Computed values

ordered WS₁.₅Se₀.₅, 2D form by DFT (PBEsol) (remark: doubtful) → EA 3.53 eV
PtTl₄ (Im3̄m), at 3 GPa by DFT (r2SCAN) → theoretical VBM–CBM gap 0.00 eV
GaP (P6₃mc), on the lattice of InP by GFN1-xTB (tight binding) → compression modulus 29 GPa [experimental value: unstrained GaP (F-43m): bulk modulus = 88.3 GPa]
BaNb₂O₆Sn (P4/mmm) by DFT (PBEsol) → volume 13.3 Å3/atom
HfTiNbN3 (P-3m1), P-3m1 order with 0% unlike pairs by MS2 (remark: doubtful: it includes the strain energy of another functional's geometry) → energy relative to the P3m1 ordering 13.11 meV atom⁻¹
As₂BaNi₂ (C2/m), -1.2% biaxial strain in the (001) plane by DFT (PBEsol) → volume 19.2 Å3/atom
Cd₃Mn₂Te₅ (R3̄m), +0.75% uniaxial strain along [11-20] by DFT (PBEsol) (remark: not the ground state) → magnetic moment 0.90 μB/atom
Co₉Mn₃O₁₆ (P4̄m2) by PBE+U → largest local magnetic moment (spin contribution) 4.510 μ_B
C₂K₂Pt (P3̄m1), -2% biaxial strain in the (0001) plane by GLLB-SC (remark: doubtful: the differences between the cells may be largely numerical noise or rounding) → CBM effective mass 0.36 m0
Co3Fe (Pm-3m) by DFT (PBEsol) → volume 10.6 Å3/atom
ordered W₀.₅Mo₀.₅O₂ (P2₁/c) by DFT (PBE) → calculated density 8.465 g/cc, mean NN distance 1.981 Å, cell length a 5.456 Å, lattice parameter b 4.973 Å, unit-cell edge length c 5.671 Å, angle between the a and c axes of the conventional cell 118.8 deg
CuNiRh₄S₈ (F4̄3m) by MACE-MPA-0 (machine-learned potential) → E_f -0.46 eV/atom
Sr3ZrTi2O9 (P-3m1), +1.5% uniaxial strain along [0001] by SevenNet-0 (machine-learned potential) → volume 13.2 Å3/atom
NiCu (Cmmm) by DFT (PBEsol) → calculated density 9.353 g/cc, mean NN distance 2.420 Å, cell length a 2.582 Å, lattice parameter b 4.093 Å, unit-cell edge length c 4.106 Å, minimum distance from Ni to any other atom 2.420 Å
AlIn3N4 (Pm-3m), on the lattice of ScIn3N4 by PET-OMAD-S (machine-learned potential) → G_Hill 96.01 GPa, isotropic Young's modulus in the Voigt–Reuss–Hill (VRH) scheme 238.8 GPa, C11 231.8 GPa, C12 116.7 GPa, C44 135.3 GPa, Poisson's ratio νH in the Hill approximation 0.243
Cr₄MgNiO₈ (F4̄3m) by rSCAN → largest local magnetic moment (spin contribution) 2.889 μ_B